Simulation summary

crystal & system & theory & remark & piezoelectric constant d33,f of a clamped film (along its normal) [pm/V] \\
\hline
AlN (wurtzite), Lu content 8.33% of cation sites & (0001)-oriented film at +3% biaxial strain, single Al$_{44}$Lu$_4$N$_{48}$ special quasirandom structure, monodomain & r²SCAN+rVV10 & this method missed its lab check & 9.40 \\